Computed values

Task: estimate the rev-vdW-DF2 result for the surface reaction MoF₅(ads) + Si(CH₃)₃(ads) → MoF₄(ads) + SiF(CH₃)₃(ads) on Mo(110) (remark: this method puts whole depositions too far uphill).
Answer: ΔE of reaction with adsorbates at infinite separation -0.08 eV

Task: estimate the r2SCAN+rVV10//rev-vdW-DF2 result for dissociation of adsorbed BH₂OC(CF₃)(CHC(CF₃)(O)) into adsorbed BHOC(CF₃)(CHC(CF₃)(O)) and an adsorbed H atom on the (0001) surface of Ru (remark: not checked against measurements).
Answer: ΔE of reaction with adsorbates at infinite separation -0.26 eV